| Compound | Case | Theory | Vacuum work function [eV] |
|---|---|---|---|
| Li₂Ca | (10-10) slab, film thickness ~11 Å | DFT (PBE) | 2.8 |